{"compound": "adatom of Au on free-standing monolayer MoS2 (2H) under 2% biaxial compression", "method": "HSE06 hybrid DFT", "thermodynamically stable charge state with the Fermi level at mid-gap [e]": 0.00, "upper limit of the stable charge-state range [e]": 1, "smallest stable q (signed) [e]": -1}